## LaCoBC in P4/nmm
DFT (r2SCAN) results
electronic DOS in a window of about ±0.2 eV centered on the Fermi energy: 0.679 states/eV per atom
electron spin polarization in an energy window around E_F: -70.99 %
largest local magnetic moment (spin contribution): 0.841 Bohr magnetons

## TaMo8(110) surface in I4/mmm, 6.7 Å film
HISS results
electronic DOS in a window of about ±0.2 eV centered on the Fermi energy: 0.652 states/eV per atom

## Cu3Al in P63/mmc
vdW-DF-C09 results
electronic DOS in a window of about ±0.2 eV centered on the Fermi energy: 0.306 states/eV per atom

## YPt2In(100) surface in P21/m, 10.5 Å film
DFT-PBEsol results
remark: doubtful
electronic DOS in a window of about ±0.2 eV centered on the Fermi energy: 0.500 states/eV per atom

## RhPd4Zn5(101) surface in P4/mmm, 11.9 Å film
DFT (LDA) results
electronic DOS in a window of about ±0.2 eV centered on the Fermi energy: 0.341 states/eV per atom

## Ba3Cu2Si4 in C2/m, (001) surface, 8.7 Å film
r2SCAN+SOC results
electronic DOS in a window of about ±0.2 eV centered on the Fermi energy: 0.700 states/eV per atom

## Sc3SiSe in P21/m
DFT (r2SCAN) results
electronic DOS in a window of about ±0.2 eV centered on the Fermi energy: 0.910 states/eV per atom

## Ti4CuGa5 in P4/m
optB88-vdW results
electronic DOS in a window of about ±0.2 eV centered on the Fermi energy: 0.625 states/eV per atom

## Ni2Si (dinickel silicide) in Pmmn, (010) surface, 7.5 Å film
r2SCAN+rVV10 results
electronic DOS in a window of about ±0.2 eV centered on the Fermi energy: 0.611 states/eV per atom

## Pt5Al in P4/mmm, (110) surface, 9.8 Å film
DFT-PBEsol results
electronic DOS in a window of about ±0.2 eV centered on the Fermi energy: 1.074 states/eV per atom

## Ti2NbRh3 in P4/mmm, (110) surface, 6.2 Å film
rMS-RPBEl results
electronic DOS in a window of about ±0.2 eV centered on the Fermi energy: 0.792 states/eV per atom

## CrRh3(0001) surface in P63/mmc, 6.3 Å film
DFT (r2SCAN) results
remark: doubtful
electronic DOS in a window of about ±0.2 eV centered on the Fermi energy: 1.168 states/eV per atom
electron spin polarization in an energy window around E_F: 44.14 %
largest local magnetic moment (spin contribution): 3.450 Bohr magnetons